DFT results

gaseous Ru(dmbd)(CO)3 (name: tricarbonyl(2,3-dimethylbutadiene)ruthenium) was studied in ωB97M-V//ωB97X-D3(BJ), where its weight of C-centered 2p orbitals in the vertical-ionization hole orbital equals 44 %, its weight of Ru-centered 4d orbitals in the vertical-ionization hole orbital equals 34 %, its weight of C-centered 2s orbitals in the vertical-ionization hole orbital equals 8 %, its weight of O-centered 2p orbitals in the vertical-ionization hole orbital equals 6 %, its weight of H-centered 1s orbitals in the vertical-ionization hole orbital equals 5 % and its hole-orbital RMS radius (vertical ionisation) equals 2.0 Å.
gaseous MgMe(OH) (name: hydroxo(methyl)magnesium) was studied in ωB97M-V//ωB97X-D3(BJ), where its weight of C-centered 2p orbitals in the vertical-ionization hole orbital equals 78 %, its weight of Mg-centered 3s orbitals in the vertical-ionization hole orbital equals 10 % and its hole-orbital RMS radius (vertical ionisation) equals 1.3 Å.
gaseous InMe3(NH3) (name: amminetrimethylindium) was studied in ωB97M-V//ωB97X-D3(BJ), where its weight of C-centered 2p orbitals in the vertical-ionization hole orbital equals 76 %, its weight of In-centered 5p orbitals in the vertical-ionization hole orbital equals 10 %, its weight of H-centered 1s orbitals in the vertical-ionization hole orbital equals 5 %, its weight of C-centered 2s orbitals in the vertical-ionization hole orbital equals 5 % and its hole-orbital RMS radius (vertical ionisation) equals 2.1 Å.
gaseous AlMe3(PH3) (name: trimethyl(phosphine)aluminium) was studied in ωB97M-V//ωB97X-D3(BJ), where its weight of C-centered 2p orbitals in the vertical-ionization hole orbital equals 77 %, its weight of Al-centered 3p orbitals in the vertical-ionization hole orbital equals 9 %, its weight of H-centered 1s orbitals in the vertical-ionization hole orbital equals 7 %, its weight of C-centered 2s orbitals in the vertical-ionization hole orbital equals 5 % and its hole-orbital RMS radius (vertical ionisation) equals 2.0 Å.